Computed values

Within LAK on r2SCAN geometries, the 24 Zn atoms in amorphous InGaZnO4 (defect-free, quenched sample 2) (remark: such values missed their lab check; a learned potential made the glass) is found to have a mean absolute ⁶⁷Zn NQCC (C_Q) over all Zn nuclei of 23.9 MHz and an average absolute nuclear quadrupole coupling constant (C_Q) of ⁶⁷Zn for the 21 sites with 4-fold oxygen coordination of 25.3 MHz. Within HSE06 on r2SCAN geometries, the 14 Zn atoms in amorphous In-Ga-Zn oxide (In:Ga:Zn = 2:2:1) (defect-free, quenched sample 3) (remark: such values missed their lab check; a learned potential made the glass) is found to have a mean absolute ⁶⁷Zn NQCC (C_Q) over all Zn nuclei of 25.1 MHz, an average absolute nuclear quadrupole coupling constant (C_Q) of ⁶⁷Zn for the 8 sites with 4-fold oxygen coordination of 22.7 MHz and an average absolute nuclear quadrupole coupling constant (C_Q) of ⁶⁷Zn for the 3 sites with 5-fold oxygen coordination of 18.9 MHz. Within r2SCAN, the 36 Zn atoms in a-In-Zn-O (cation ratio In:Zn = 1:1) (defect-free, quenched sample 3) (remark: such values missed their lab check; a learned potential made the glass) is found to have a mean absolute ⁶⁷Zn NQCC (C_Q) over all Zn nuclei of 18.9 MHz, an average absolute nuclear quadrupole coupling constant (C_Q) of ⁶⁷Zn for the 26 sites with 4-fold oxygen coordination of 20.3 MHz and an average absolute nuclear quadrupole coupling constant (C_Q) of ⁶⁷Zn for the 10 sites with 5-fold oxygen coordination of 15.5 MHz. Within r2SCAN, the 48 Zn atoms in amorphous multicomponent oxide with In, Ga and Zn cations in a mole ratio of 1:1:4 (defect-free, quenched sample 4) (remark: such values missed their lab check; a learned potential made the glass) is found to have a mean absolute ⁶⁷Zn NQCC (C_Q) over all Zn nuclei of 21.4 MHz, an average absolute nuclear quadrupole coupling constant (C_Q) of ⁶⁷Zn for the 42 sites with 4-fold oxygen coordination of 21.2 MHz and an average absolute nuclear quadrupole coupling constant (C_Q) of ⁶⁷Zn for the 6 sites with 5-fold oxygen coordination of 22.6 MHz. Within HSE06 on r2SCAN geometries, the 12 Zn atoms in amorphous multicomponent oxide with In, Ga and Zn cations in a mole ratio of 4:1:1 (defect-free, quenched sample 2) (remark: such values missed their lab check; a learned potential made the glass) is found to have a mean absolute ⁶⁷Zn NQCC (C_Q) over all Zn nuclei of 30.9 MHz, an average absolute nuclear quadrupole coupling constant (C_Q) of ⁶⁷Zn for the 6 sites with 4-fold oxygen coordination of 28.5 MHz and an average absolute nuclear quadrupole coupling constant (C_Q) of ⁶⁷Zn for the 3 sites with 5-fold oxygen coordination of 25.7 MHz. Within HSE06 on r2SCAN geometries, the 14 Zn atoms in amorphous multicomponent oxide with In, Ga and Zn cations in a mole ratio of 3:1:1 (defect-free, quenched sample 2) (remark: such values missed their lab check; a learned potential made the glass) is found to have a mean absolute ⁶⁷Zn NQCC (C_Q) over all Zn nuclei of 20.3 MHz, an average absolute nuclear quadrupole coupling constant (C_Q) of ⁶⁷Zn for the 9 sites with 4-fold oxygen coordination of 20.4 MHz and an average absolute nuclear quadrupole coupling constant (C_Q) of ⁶⁷Zn for the 5 sites with 5-fold oxygen coordination of 20.2 MHz.